1. fluorite-type CuAl2(110) surface, 10.1 Å film: PBE+D4 (remark: doubtful) mean density of states in a window of roughly ±0.2 eV centred on EF 0.322 states/eV per atom
2. alpha-Si3N4 (P31c): DFT-PBEsol lattice parameter a 7.771 Å, lattice parameter c 5.633 Å [experimental value: a = 7.748 Å (α, X-ray diffraction)]
3. AlIn3N4(11-20) surface (P3m1), 8.6 Å film: DFT-PBE ionization potential 5.36 eV
4. SnZr2HfS8 (Cm): r2SCAN+D3(BJ) average volume per atom 22.8 Å^3/atom
5. CdO(110) surface (F-43m), 9.0 Å film: DFT-r2SCAN electron affinity 5.09 eV
6. CuNiCo4 (Cm): DFT-PBE magnetization M 1.19 μ_B/atom
7. YLaGeO5 (Pc), neutral vacancy on the germanium sublattice (V_Ge) (site 1 of 2), 32-atom cell: DFT-r2SCAN computed widest band gap in the vicinity of the Fermi level 2.399 eV, computed energy gap between occupied and unoccupied states 0.931 eV
8. CuPt-ordered AlGaAs2(11-20) surface, 12.1 Å film: revPBE+D3(BJ) ionization potential 5.07 eV
9. ferroelectric TaLiO3(11-20) surface, 5.1 Å film: DFT (LDA) computed minimum vertical band gap 3.782 eV [experimental value: bulk TaLiO3 (R3c): smallest direct gap 4.9 eV (298 K)]
10. Ti3CN2 (Immm), (001) surface, 4.5 Å film: WC (remark: doubtful: it includes the strain energy of another functional's geometry) surface energy γ 3.21 J/m^2
11. NbCoSn (I-4m2), Pt substituting for Co, under -1.5% of biaxial strain in the (001) plane, 1 in 8: WC (remark: doubtful: it includes the strain energy of another functional's geometry) substitutional energy 0.35 eV
12. Au6CdZrSe4S2 (P1): DFT-PBE (remark: doubtful: it includes the strain energy of another functional's geometry) enthalpy of mixing ΔH_mix from the R3 end members Au6CdZrSe6 and Au6CdZrS6 11.78 meV atom⁻¹